First-principles data

| compound | space group | case | functional | remark | result |
|---|---|---|---|---|---|
| V<sub>2</sub>N | No. 162 | manganese atom occupying a vanadium lattice site (Mn<sub>V</sub>), chemical potentials bounded by the elemental phases or spontaneous vacancy formation, competing compounds not considered | RPBE on r2SCAN geometries | not checked against measurements | Mn impurity formation energy in the V-rich limit, referenced to bulk Mn 1.16 eV; Mn impurity formation energy in the N-rich limit, referenced to bulk Mn -0.12 eV |
| Sc<sub>2</sub>O<sub>3</sub> in non-crystalline form | - | one H2 molecule, guest in the most stable position of one cell, its centre 2.01 Å from the nearest atom of the empty glass, nearest guest–host pair H–O at 1.98 Å | r2SCAN on r2SCAN+rVV10 geometries | not checked against measurements; a learned potential made the glass; for the intact gas, which may also react with the glass | binding energy of the dissolved species in the host (free gas as zero, negative if bound) 0.53 eV |
| an extra Ge atom in phosphosilicate glass with one P to eight Si | - | charge +3, Fermi level at mid-gap, mean over cells' lowest sites | r2SCAN+rVV10 on r2SCAN geometries | not checked against measurements; the glass is a bond-switching model | solution energy referenced to bulk Ge 6.87 eV; solution energy (atomic Ge reference) 2.81 eV |
| interstitially incorporated Ir in amorphous SrTiO<sub>3</sub> | - | q = +3, E<sub>F</sub> = E<sub>g</sub>/2 above the VBM, average of the lowest-energy sites of all cells | r²SCAN | not checked against measurements; a learned potential made the glass | solution energy referenced to bulk Ir 2.66 eV; solution energy (atomic Ir reference) -4.45 eV |
| one excess Mn atom in hydrogenated a-SiCN at 39 at.% H | - | q = +2, E<sub>F</sub> = E<sub>g</sub>/2 above the VBM, average of the lowest-energy sites of all cells | r²SCAN | not checked against measurements; the glass is a bond-switching model; the glass settled further in some cells | solution energy referenced to bulk Mn 2.90 eV; solution energy (atomic Mn reference) -0.32 eV |
| interstitially incorporated Sn in amorphous Si<sub>2</sub>N<sub>2</sub>O | - | defect charge 0, energetically preferred site of each cell, arithmetic mean over cells | HSE06 on r2SCAN geometries | not checked against measurements; a learned potential made the glass; the guest binds to a flaw of the glass in some cells | solution energy (atomic Sn reference) -1.39 eV |
| TiSi | No. 62 | magnesium atom occupying a silicon lattice site (MgSi), chemical potentials bounded by the elemental phases or spontaneous vacancy formation, competing compounds not considered | optB86b-vdW on r2SCAN geometries | not checked against measurements | Mg impurity formation energy in the Ti-rich limit, referenced to bulk Mg 1.07 eV; Mg impurity formation energy in the Si-rich limit, referenced to bulk Mg 2.62 eV |
| IrO<sub>2</sub> | No. 136 | indium atom occupying an iridium lattice site (InIr), chemical potentials bounded by the elemental phases or spontaneous vacancy formation, competing compounds not considered | PBEsol on r2SCAN geometries | not checked against measurements | In impurity formation energy in the Ir-rich limit, referenced to bulk In -1.27 eV; In impurity formation energy in the O-rich limit, referenced to bulk In -3.93 eV |